First-principles data

Sn_3 supported on the 0.5 ML (2×1) phase of O chemisorbed in the threefold hollows of Mo(110), energetically preferred 3D or upright adsorption geometry
functional: r2SCAN+rVV10
closest Sn···Sn contact within the cluster: 2.80 Å
shortest distance to a surface Mo atom: 2.76 Å
Σq_Bader over the cluster atoms: 0.29 e
net spin magnetization of the cluster by Hirshfeld partitioning: 0.0 μ_B
adhesion energy relative to the free cluster frozen in its supported geometry (positive = bound): 4.22 eV

3-atom tin cluster on an unsupported MoS₂ monolayer with one out of 16 upper-layer S atoms missing, minimum-energy surface-parallel geometry
functional: r2SCAN+rVV10
remark: the flat form isn't level
closest Sn···Sn contact within the cluster: 2.94 Å
shortest distance to a surface S atom: 2.60 Å
Σq_Bader over the cluster atoms: 0.86 e
net spin magnetization of the cluster by Hirshfeld partitioning: 0.0 μ_B
adhesion energy relative to the free cluster frozen in its supported geometry (positive = bound): 3.30 eV

a 5-atom Sn cluster on bare β-Si3N4(0001), lowest heaped or upright form
functional: r2SCAN+rVV10
remark: the surface is metastable, as it has a lower form
closest Sn···Sn contact within the cluster: 2.86 Å
shortest distance to a surface N atom: 2.15 Å
Σq_Bader over the cluster atoms: 2.47 e
net spin magnetization of the cluster by Hirshfeld partitioning: 0.1 μ_B
adhesion energy relative to the free cluster frozen in its supported geometry (positive = bound): 12.23 eV

1T-PtSe₂-monolayer-supported Sn6 cluster, minimum-energy surface-parallel geometry
functional: r2SCAN+rVV10
closest Sn···Sn contact within the cluster: 2.81 Å
shortest distance to a surface Se atom: 2.74 Å
Σq_Bader over the cluster atoms: 1.21 e
net spin magnetization of the cluster by Hirshfeld partitioning: 0.2 μ_B
adhesion energy relative to the free cluster frozen in its supported geometry (positive = bound): 2.26 eV